Calculated properties

| Crystal | System | Functional | Remark | Result |
|---|---|---|---|---|
| P substituting for Al at the (211) twin boundary in θ-CuAl2 | 1.36 solute atoms per nm² | LAK + Landauer transport | the same calculation in r2SCAN missed its lab check on pure metals' clean boundaries; may include another fault beside the boundary; may not be converged | segregation-induced change in GB specific resistance 0.134 fΩ m²; RA product 1.08 fΩ m²; mean electron reflection probability 50.3 %; area-normalised Landauer conductance, G/A 0.4643 ×10¹⁵ S/m² |
| gas-phase dissociative electron attachment e⁻ + SiF2(NEtMe) → SiF2⁻ + NEtMe | - | CCSD(T)//ωB97X-D3(BJ) | not checked against measurements | 0 K thermochemical limit for the reaction 1.78 eV |